Simulation summary

| Formula | Symmetry | Case | Theory | Remark | Result |
|---|---|---|---|---|---|
| amorphous oxide of In and Ga in the atomic ratio 1:5 | - | O atom (bonded to 3 Ga; 3.66 Å from the defect) at interstitial H (charge -1; as a hydroxyl; nearest metals Ga at 2.6 Å, Ga at 2.6 Å, Ga at 2.7 Å, Ga at 2.8 Å and Ga at 3.0 Å) | r²SCAN | such values missed their lab check; a learned potential made the glass; metals trap two of the electrons, and in HSE06 such forms are almost never as stable as charge +1; includes a lasting rearrangement of the glass | ¹⁷O quadrupolar coupling constant C_Q 5.98 MHz; EFG asymmetry parameter η 0.35 |
| SiO<sub>2</sub>(101) (α-cristobalite, 4.9 single silanols/nm²) | - | band of the Si-O stretch of OH bonded to Si (mixed with the motion of the slab's own bonds; one mode per cell) at the reacting site before the step O-HfCl3* + H2Se → O-HfCl2(SeH)* + HCl (earlier: HfCl4 binds at O-H and loses Cl as HCl), A<sub>cell</sub> = 1.6 nm² | HSE06-D3(BJ) | not checked against measurements | infrared band strength per cell for out-of-plane polarisation 10 km/mol |
| the second transition state in the aqueous cleavage of the Ti-N bond of Ti(OH)3-NHTi(OH)3 (a cluster model of the oxidised surface of a nitride of Ti) by HF2⁻ with NH4⁺ | - | 3 further explicit waters, etchant at 1 mol/L, its parts already together, a path on which the metal first binds the new group; at this point: Ti-F forms | B3LYP-D4/C-PCM | - | imaginary frequency (absolute value) 59 1/cm; angle between the forming bond and the leaving-group bond 79 ° |
| La_i in amorphous Ni<sub>50</sub>Ta<sub>50</sub> | - | optimized from starting points in the largest free-volume pockets, avg. over sites | r²SCAN | a learned potential made the glass | Bader charge of La at the transition state of the easiest hop 0.77 e; volume of the Bader basin of La at the easiest hop's saddle 19.1 Å^3; La magmom at the transition state of the easiest hop 0 μ_B; first-neighbor distance of La at the saddle of the hop with the lowest activation energy 2.45 Å |
| substitutional Ir at a lattice site 4.5 Å below the stepped Rh(211) surface | - | - | rev-vdW-DF2 | this method missed its lab check on pure metals | energy to replace one rhodium atom with iridium using the elemental solids as reservoirs -0.08 eV |
| tetragonal Ru<sub>2</sub>Al<sub>3</sub> | I4/mmm | Ru-site Ge, chemical-potential range limited by precipitation of the pure elements or by vacancies forming spontaneously, without other compounds as competing phases | optB86b-vdW on r²SCAN geometries | not checked against measurements | Ge impurity formation energy in the Ru-rich limit, referenced to bulk Ge 2.24 eV; Ge impurity formation energy in the Al-rich limit, referenced to bulk Ge 0.57 eV |
| Mg at the Σ3 (112)[1-10] CTB in BCC W | - | replacing W, 2.71 solute atoms per nm² | PBEsol + Landauer transport | the same calculation in r2SCAN missed its lab check on pure metals' clean boundaries; the functionals differ widely on the added resistance; may not be converged | solute-induced increase in specific grain boundary resistance 0.356 fΩ m²; area-normalized resistance 1.32 fΩ m²; electron reflection coefficient R (mean) 54.9 %; specific Landauer conductance (per unit area) 0.4157 ×10¹⁵ S/m² |
| fluorinated monoclinic ZrO2(-111), with 18.0 F per nm² | - | ligand transfer F* + SnCl4 → Cl* + SnFCl3, which hands Cl to a top Zr atom (originally bonded to 5 F and 3 O), 1.33 nm² cell | rev-vdW-DF2//r²SCAN+rVV10 | not checked against measurements; the ligand ends on another atom; the starting site has a lower form; the surface is metastable, as it has a lower form | reaction energy from the most strongly bound state found to the separated products 0.95 eV |